Calculated properties

Compound & Symmetry & Theory & Result \\
\hline
monoclinic HgZr₂Br₄ & No. 12 & r2SCAN+rVV10 & volume 30 Å3/atom \\
Cs3Sb2Br6Cl3 & P-3m1 & r2SCAN+rVV10 & EFG tensor eigenvalue Vzz for Sb -4.46 ×10²¹ V/m²; (Vxx − Vyy)/Vzz at the Sb site 0.00; absolute value of eQV_zz/h at the antimony nucleus 58.5 MHz; max. NQR freq. (Sb) 17.6 MHz; EFG tensor eigenvalue Vzz for Br 30.6 ×10²¹ V/m²; (Vxx − Vyy)/Vzz at the Br site 0.00 \\
MgRu3B4 & Cmcm & DFT-r2SCAN & 44 component of the elastic stiffness tensor in Voigt notation 106 GPa; 55 component of the elastic stiffness tensor in Voigt notation 128 GPa; 66 component of the elastic stiffness tensor in Voigt notation 170 GPa \\
d-type potassium copper fluoride & - & r2SCAN+U & heat of formation -2.4 eV/atom \\
cubic TmNiSb & No. 216 & DFT-r2SCAN & heat of formation -1.0 eV/atom \\
rhombohedral SrIrGaSn & No. 160 & DFT-r2SCAN & DOS at EF with SOC 0.65 per eV per atom \\
monoclinic PtV₅Te₁₂ & No. 8 & r2SCAN+rVV10 & minimum V–Te interatomic distance 2.64 Å; minimum Pt–Te interatomic distance 2.69 Å \\
monoclinic CaMg₂Ga₂N₄ & No. 8 & r2SCAN + SOC & valence-band spin splitting 3 meV; spin-splitting energy ΔE (CB) 0.00 meV \\
tetragonal ScHf₂Pd₂ & No. 127 & DFT-r2SCAN & real part ε1 of the complex permittivity for 633 nm light -6.7; ε″(633 nm) 21 \\
tetragonal BaPdZnSn₂ & No. 119 & DFT-r2SCAN & volume 25 Å3/atom \\
NaNi2H3S2O10 & C2/m & r2SCAN+U shifted to the HSE06 gap & principal refractive index at 589 nm (axis inclined 28° to c) 1.66; RI at 589 nm (along b) 1.67; refractive index for 589 nm light polarised at an angle of 53° to the a-axis 1.70 \\
orthorhombic MoAl₂ & No. 63 & DFT-r2SCAN & 44 component of the elastic stiffness tensor in Voigt notation 129 GPa; 55 component of the elastic stiffness tensor in Voigt notation 186 GPa; 66 component of the elastic stiffness tensor in Voigt notation 111 GPa \\